Simulation summary

Within r2SCAN+rVV10, the reaction Ti(NMe2)4 → Ti(NMe2)3* + NMe2* (dissociative adsorption) on clean cobalt (0001) surface (0.84 nm² surface cell) (remark: crowded by its periodic images) is found to have a Bader charge of the reacting Co atom at the transition state of 0.19 e, a Bader charge of the reacting Ti atom at the transition state of 1.89 e and a Bader charge of the reacting N atom at the transition state of -1.11 e. CoCp(CO)2 adsorbed on Si(111), with one CH3 on each top Si atom (adsorbed without dissociation, 0.87/nm²) was studied in r2SCAN+rVV10 in VASP (remark: not checked against measurements), where its adsorption energy (negative if bound) equals -0.44 eV. Within r²SCAN, substitutional Si on the P site at the In-core 90° Shockley partial in InP (indium phosphide) (F-43m) (Burgers vector 1/6⟨112⟩, line along ⟨110⟩, glide plane (111), core structure: glide set, with the double-period reconstruction, one defect per 16.7 Å of line) (remark: not checked against measurements; includes the potential of a charged line, which depends on the cell) is found to have a transition level above the bulk valence band (+1/-1, at the core) of 0.83 eV. Within r2SCAN with HSE06 band edges, Re on Ta's site in Ta3N5 (Cmcm) (on the 8f site with 6 N neighbours at a mean 2.09 Å) is found to have a zero phonon line (hole capture at charge +1) of 1.38 eV, a relaxation energy (hole capture at charge +1) of 0.49 eV, a mean phonon energy (hole capture at charge +1) of 67 meV, a lower bound on the Huang Rhys factor (hole capture at charge +1) of 7.4, a classical barrier to nonradiative capture (hole capture at charge +1) of 0.40 eV and an emission width at 300 K (hole capture at charge +1) of 0.46 eV. Substitutional Ca on the Ti site (Ca_Ti) in anatase titanium dioxide was studied in DD-RSH-CAM, where its displacement of the Ca atom from the lattice site (charge +1) equals 0.11 Å, its distance from the Ca atom to its nearest neighbour, O (charge 0) equals 2.14 Å and its displacement of the Ca atom from the lattice site (charge 0) equals 0.14 Å. Within RPBE//rev-vdW-DF2, an adlayer of iPr-amd on Al-terminated NiAl(100) (1.49 nm² cell, iPr-amd: N,N'-diisopropylacetamidinate) (remark: not checked against measurements; a forced packing, past saturation) is found to have a mean formation energy per adsorbate (2.7 per nm², against CH4(g), NH3(g) and H2(g)) of 10.43 eV. Hf0.5Zr0.5O2:(Sc,H) in the polar Pca2₁ phase, 3.12% cation-site Sc and 1.56% anion-site H (stress-free, single Zr16Hf15ScO63H special quasirandom structure, lowest-barrier path found without constraints for polarization reversal in 32 formula units) was studied in r²SCAN (remark: not checked against measurements), where its switching barrier equals 58.3 meV per formula unit. Within PBEsol on r2SCAN geometries, diffusion of interstitial Al in Ni2Si (dinickel silicide) (Pnma) (cell setting with b < a < c) (remark: not checked against measurements) is found to have a migration barrier (along [010]) of 1.31 eV, a migration barrier (within the (100) plane) of 1.55 eV, a migration barrier (in all three dimensions) of 1.68 eV and a solution energy at the highest saddle (against bulk Al) of 4.37 eV. Within HSE06-D3(BJ) on r2SCAN+rVV10 geometries, single-layer GaSe capped with an antiparallel CdCl2 monolayer in the AbbA CbA arrangement (site order bottom to top, uppercase = anion, coherently strained layers) (remark: not checked against measurements; sensitive to the layer spacing, which this method didn't relax) is found to have an energy relative to AbbA BaC stacking of -1.85 meV per unit cell. A Ga atom (bonded to 4 O; 1.99 Å from the defect) at an O vacancy (charge +2; the missing O was bonded to 2 In and 1 Ga; nearest metals Ga at 2.0 Å, In at 2.3 Å, In at 2.6 Å, Ga at 2.9 Å and Ga at 3.7 Å) in indium gallium oxide (amorphous, 2 In per 1 Ga) was studied in r²SCAN (remark: not checked against measurements; a learned potential made the glass; without the cell's charged background, about 0.2 eV higher per unit of positive charge; with the core hole its sign may differ), where its initial-state Ga 1s binding-energy shift (relative to its element's mean in the defect-free film) equals 0.15 eV and its initial-state Ga 1s binding-energy shift (relative to the same atom without the defect) equals 0.45 eV. Substitutional Pt on the Ga site (Pt_Ga) in wurtzite gallium nitride (charge +1, spin 1, about Cs symmetry, nucleus: Ga with 4 N at 1.93 to 1.99 Å, 3.16 Å from the atom with the most spin, mean of 2 alike) was studied in PBEsol on HSE06 geometries (remark: the ground state is unsure), where its quadrupole coupling eQVzz/h of ⁶⁹Ga equals 16.9 MHz and its net spin on the atom (in its Voronoi cell) equals 0.001 electrons. vacancy-compensated Nd-doped Pca2₁ HfO2, Nd on 6.25% of cation sites and vacancies on 1.56% of O sites ((001)-oriented film at -2% epitaxial strain, biaxial, one Hf30Nd2O63 special quasirandom structure, uniform switching through the Pbcm phase, oxygen ions passing through the cation planes) was studied in LDA (remark: not checked against measurements), where its energy of the reversed state relative to the start, with the dopants left in place equals 3.7 meV per formula unit and its spontaneous polarization (half the charge switched along c) equals 66.4 μC/cm². Within r2SCAN+rVV10, the reaction O-SiHCl2* + H2O → O-SiCl2(OH)* + H2 (co-reactant's ligand exchange; following O-H* + SiHCl3 → O-SiHCl2* + HCl; the grafted Si is bonded to one O of the surface) on α-cristobalite SiO2(101) with 4.9 single silanols per nm² (1.63 nm² cell) (remark: this method missed its lab check on barriers) is found to have an activation barrier (from the adsorbed state) of 1.22 eV, a transition-state energy (relative to the separated reactants) of 0.51 eV and a reverse barrier (from the adsorbed products) of 1.78 eV. Within RPBE//rev-vdW-DF2, CHOH adsorbed on Ru(0001) precovered with 1.9 (MeCp) per nm² (1.59 nm² cell) (remark: the same calculation in rev-vdW-DF2 missed its lab check on clean surfaces; an adsorbed state may be short-lived) is found to have a formation energy (against CH4(g), H2O(g) and H2(g)) of 2.10 eV. Within r2SCAN+rVV10//rev-vdW-DF2, SiCl4(ads) → SiCl3(ads) + Cl(ads) over EtCp-precovered (1.9 per nm²) Co/Si-terminated CoSi(100) (surface cell area 1.56 nm²) (remark: the same calculation in rev-vdW-DF2 missed its lab check on clean surfaces' barriers; DFT didn't follow the whole path; the slab's lower magnetic state isn't used) is found to have an activation barrier from the adsorbed reactant of 0.49 eV. Within optB86b-vdW on r2SCAN geometries, Ge on N's site in Ta5N6 (P63/mcm) (remark: not checked against measurements) is found to have a solution energy (against bulk Ge and N2) of 5.11 eV. The Be–Sc complex (Be_Si–Sc_Si) in 4H-silicon carbide (P63mc) (4H polytype, charge 0, spin 1/2, on the quasi-cubic site of Si and the quasi-cubic site of Si, about C1 symmetry, nucleus: Be with 4 C at 1.76 to 1.91 Å, part of the defect, 1.91 Å from the atom with the most spin) was studied in DD-PBE0 on HSE06 geometries (remark: the sign means little, as η is near 1), where its quadrupole coupling eQVzz/h of ⁹Be equals 1.46 MHz. Within r²SCAN, an O atom (bonded to 2 Ga and 1 Zn; 3.00 Å from the defect) at an O vacancy with one H 2.6 Å away (charge -1; as H on metal; the missing O was bonded to 4 Zn; the metals nearest to the vacant site are Zn at 1.5 Å, Zn at 1.6 Å, Zn at 1.8 Å, Zn at 2.1 Å and Zn at 3.5 Å) in gallium zinc oxide (amorphous, 1 Ga per 2 Zn) (remark: not checked against measurements; a learned potential made the glass; metals trap two of the electrons, and in HSE06 such forms are almost never as stable as charge +1; without the cell's charged background, about 0.2 eV higher per unit of positive charge; with the core hole its sign may differ) is found to have an initial-state O 1s binding-energy shift (relative to its element's mean in the defect-free film) of -0.17 eV and an initial-state O 1s binding-energy shift (relative to the same atom without the defect) of -0.20 eV. Within r2SCAN on HSE06 geometries, Ge on Zr's site next to Ge on Zr's site in monoclinic ZrO2 (P21/c) (charge -1, spin 1/2, about C1 symmetry, nucleus: O with 3 Zr at 2.13 to 2.18 Å, 2.54 Å from the atom with the most spin) (remark: this charge is never the stable one; in a test radical the isotropic part was over 25% off the all-electron value) is found to have an isotropic ¹⁷O hyperfine coupling a of -76.5 MHz and an axial ¹⁷O hyperfine coupling b (A∥ = a + 2b) of -13.4 MHz. The reaction O-H* + In(acac)3 → O-In(acac)2* + Hacac (first ligand exchange) on hydroxylated β-Ga2O3(010), with 5.8 terminal OH and 5.8 bridging OH per nm² (1.37 nm² cell) was studied in RPBE//r2SCAN+rVV10 (remark: r2SCAN+rVV10 missed its lab check on barriers; the saddle may be that of another motion), where its overall barrier (largest rise from any state to a later one, desorption included) equals 2.09 eV. Within r2SCAN+rVV10, a single Rh adatom on monolayer WS2 (remark: this method missed its lab check on barriers) is found to have a hopping diffusion barrier in the easiest direction of 0.769 eV. Within LAK with a full core hole on r2SCAN geometries, an O atom (neighbours Ga at 1.85 Å (which has 4 O), Ga at 1.86 Å (4 O), Zn at 2.01 Å (4 O)) in amorphous In-Ga-Zn-O (In:Ga:Zn = 2:3:1) (quenched sample no. 5, free of defects, convolved with a 1 eV broadening function, energies calibrated on the observed peak of ZnO) (remark: such values missed their lab check; a learned potential made the glass) is found to have an onset of the O K-edge absorption (where the cross-section reaches 0.25 Mb) of 532.38 eV, a centroid of the O K-edge absorption (over 528 to 548 eV) of 538.63 eV, a peak energy of the O K-edge absorption (1st of 2 peaks) of 534.9 eV and a peak energy of the O K-edge absorption (2nd of 2 peaks) of 537.3 eV. The Zn–Zr complex (Zn_Al–Zr_Al) in alpha-alumina (R-3c) (charge +1, spin 1/2, about C1 symmetry, nucleus: O with 3 Al at 1.86 to 1.94 Å and 1 Zn at 2.20 Å, 2.7 Å from the atom with the most spin) was studied in r2SCAN on HSE06 geometries, where its quadrupole coupling eQVzz/h of ¹⁷O equals 2.39 MHz and its net spin on the atom (in its Voronoi cell) equals 0.029 electrons. Within rev-vdW-DF2, an ordered monolayer of the carboxylic acid C13H23F3O2 (R-COOH → RCOO* + H*, R = 12,12,12-trifluorododecyl, H* on a surface anion) on clean AlN(10-10) (2-molecule cell, 4.32 molecules/nm²) is found to have a number of gauche bonds in the tails of 0 per cell, a mean number of bonds to the surface of 1.5 per molecule and a mean bond length from the molecule's O to the surface's Al of 1.85 Å.